First-principles data

Task: estimate the PBEsol result for L10 PtMn (uniaxial strain ε = +2% along [001]).
Answer: magnetization M 0.0 Bohr magnetons per atom